Computed values

formula, symmetry, theory, formation enthalpy [eV atom⁻¹]
Fe₅Co₂, Fmmm, MACE-MPA-0 (machine-learned potential), -0.02